DFT results

Task: estimate the DD-r2SCAN result for a nearest-neighbor C(Si)–O(C) pair in 3C-carborundum (F-43m) (ground-state configuration in each charge state) (remark: not checked against measurements).
Answer: relaxation volume in charge state +2 with the Fermi level at the valence band maximum -8.9 Å3, ΔV_rel (q = +2, EF = EC) -9.5 Å3, dΔE_f/dε for (001) in-plane biaxial strain (positive in tension), q = +2, εF = 0 at the VBM 175 meV/%, dE_f/dε for uniaxial stress ∥ [110] (ε > 0 in tension, q = +2, EF = E_VBM, min. over orientations) 11 meV/% and upper limit over orientations of the formation energy vs. tensile strain slope, uniaxial stress along [110], charge +2, Fermi energy at the valence band edge 174 meV/%

Q: What does r2SCAN give for the point defect Ca(Al) in CaAl4 (I4/mmm) (Al 4d site)?
A: The ΔV_rel, 180-site supercell is 23.4 Å3 and the minimum interatomic distance between the defect atom and Al is 2.85 Å.

Q: What does HSE06 give for the point defect In(i) in Cu2O (dicopper oxide) (Pn-3m) (at the global minimum of its migration energy profile) (remark: a rival form or path lies close; not checked against measurements)?
A: The relaxation volume in charge state +1 with the Fermi level at the valence band maximum is 25.8 Å3 and the ΔV_rel (q = +1, EF = EC) is 29.6 Å3.

Q: What does HSE06 give for the point defect N(O) in alpha-quartz germanium oxide (P3121) (ground-state configuration in each charge state) (remark: not checked against measurements)?
A: The relaxation volume in charge state -1 with the Fermi level at the valence band maximum is 2.1 Å3, the ΔV_rel (q = -1, EF = EC) is -6.9 Å3, the dΔE_f/dε for (001) in-plane biaxial strain (positive in tension), q = -1, εF = 0 at the VBM is -16 meV/%, the dE_f/dε for uniaxial stress ∥ [100] (ε > 0 in tension, q = -1, EF = E_VBM, min. over orientations) is -10 meV/% and the upper limit over orientations of the formation energy vs. tensile strain slope, uniaxial stress along [100], charge -1, Fermi energy at the valence band edge is 2 meV/%.

Q: What does RPBE give for a nearest-neighbor Ge(Ir)–Vac(Ir) pair in Ir (iridium) (at the global minimum of its migration energy profile) (remark: the same calculation in PBEsol missed its lab check)?
A: The defect relaxation volume is -4.5 Å3.

Q: What does r2SCAN (VASP) give for substitutional Sc solute on the Ga site at a coherent (111) twin boundary in GaP (gallium(III) phosphide) (F-43m) (twinned by rotation, not reflection, net charge 0)?
A: The V_rel (far from the fault) is 11.3 Å3.

Q: What does PBEsol give for a nearest-neighbor C(O)–Vac(O) pair in HfO2 (hafnium dioxide) (Pca21) (at the global minimum of its migration energy profile) (remark: a rival form or path lies close; not checked against measurements)?
A: The V_rel (q = 0) is 4.1 Å3.

Task: estimate the HSE06 result for a nearest-neighbor Sn(Ga)–F(i) pair in InGaZnO4 (indium gallium zinc oxide) (P2/m) (cation-ordered structure, lowest-energy configuration for each charge state) (remark: not checked against measurements).
Answer: relaxation volume in charge state +1 with the Fermi level at the valence band maximum 19.5 Å3 and ΔV_rel (q = +1, EF = EC) 23.2 Å3

Q: What does r2SCAN give for the point defect O(i) in AuAl2 (purple gold) (Fm-3m) (energetically preferred site, O with 2 neighboring Al) (remark: rough, from a coarse k-mesh)?
A: The defect relaxation volume is 11.5 Å3.

Task: estimate the PBEsol result for the point defect Ni(Al) in C16 copper dialuminide (remark: not checked against measurements).
Answer: defect relaxation volume -7.4 Å3, slope of the defect formation energy versus biaxial strain in the (001) plane (tensile positive) 19 meV/% and formation energy change per unit tensile strain under [100] uniaxial stress 6 meV/%

Task: estimate the HSE06 result for the point defect N(i) in monoclinic zirconium oxide (ground-state configuration in each charge state) (remark: not checked against measurements).
Answer: relaxation volume in charge state +2 with the Fermi level at the valence band maximum 5.2 Å3 and ΔV_rel (q = +2, EF = EC) 4.1 Å3

Q: What does RPBE give for Ga on Co's site in fluorite-type CoSi2 (Fm-3m) (remark: not checked against measurements)?
A: The defect relaxation volume is 10.5 Å3, the slope of the defect formation energy versus biaxial strain in the (001) plane (tensile positive) is -84 meV/% and the formation energy change per unit tensile strain under [100] uniaxial stress is -26 meV/%.